Compound, Theory, Remark, Result
gaseous RhH(CH2CHCH2)(PH2)(CO)2, ωB97X-D3(BJ), "a species has a lower, rearranged form", μ_tot 3.23 D
surface reaction CH2C(O)CCHC(ads) + O(ads) → CHC(O)CCHC(ads) + OH(ads) on Ir(100), harmonic transition-state theory on RPBE//rev-vdW-DF2, "a lower path, on which other bonds change too, may exist", "log10 of the forward rate constant in s⁻¹ at 200 °C, per site at unit coverages 4.5; log10 of the forward rate constant in s⁻¹ at 300 °C, per site at unit coverages 6.1; log10 of the forward rate constant in s⁻¹ at 400 °C, per site at unit coverages 7.2; log10 kb (s⁻¹ per site, unit coverages) at 300 °C 0.6"